Calculated properties

According to SOGGA, Sc2YAl2N5 (R3m, No. 160) (+3% (0001) biaxial strain) has an elastic strain energy of 27.11 meV/atom and a mean in-plane stress (negative in compression) of 13.20 GPa.

According to SevenNet-l3i5 (machine-learned potential), TaRuNiZn (F-43m, No. 216) has a min. optical phonon freq. at Γ (imag. as negative) of 120.3 cm-1.